First-principles data

Mo2Se3Te (Imm2, #44)
functional: rev-vdW-DF2
hole eff. mass (directional harmonic avg.): 1.244 mₑ

YLuAl2O6 (P-3m1), +3.6% uniaxial strain along [0001], other dimensions held
functional: SCAN
hole eff. mass (directional harmonic avg.): 1.319 mₑ
strain energy per atom: 12.62 meV atom⁻¹
applied uniaxial stress (σ > 0 for tension): 9.717 GPa

rhombohedral barium titanium oxide, [0001] axis strained by +1.6%, remaining dimensions unchanged
functional: GLLB-SC
remark: doubtful
hole eff. mass (directional harmonic avg.): 1.606 mₑ

Pb3Mg3S2Se4 (P4mm)
functional: r2SCAN
hole eff. mass (directional harmonic avg.): 0.333 mₑ

lutetium orthotantalate (LuTaO4) (P-4m2, #115)
functional: AM05
hole eff. mass (directional harmonic avg.): 1.341 mₑ

HfSi5N8 (I-4, #82)
functional: GFN1-xTB (tight binding)
remark: doubtful
hole eff. mass (directional harmonic avg.): 3.435 mₑ

zirconium(IV) iodide (ZrI4) (P2/c, #13), P = 6 GPa
functional: r2SCAN+D3(BJ)
hole eff. mass (directional harmonic avg.): 0.417 mₑ

Sn9Si3O16 (C222, #21)
functional: PW91
hole eff. mass (directional harmonic avg.): 1.729 mₑ

rubidium hexafluorostannate(IV) (Rb2SnF6) (P-3, #147), +5.4% [0001]/[1-100] shear strain
functional: LDA
remark: doubtful
hole eff. mass (directional harmonic avg.): 6.021 mₑ

Sn2S3Se (P3m1, #156)
functional: PBE+D3(BJ)
hole eff. mass (directional harmonic avg.): 0.601 mₑ
modulus of rigidity (Hill average): 22.08 GPa
Young's modulus E in the Hill approximation: 54.74 GPa
C11: 119.3 GPa
C12: 31.77 GPa

titanium orthosilicate (TiSiO4) (Cmmm, #65)
functional: r2SCAN
hole eff. mass (directional harmonic avg.): 1.809 mₑ

Zn4CdSSe4 (Imm2, #44), +3.6% [001]/[100] shear strain
functional: PBEsol
hole eff. mass (directional harmonic avg.): 0.234 mₑ
strain energy per atom: 3.322 meV atom⁻¹
shear stress: 1.299 GPa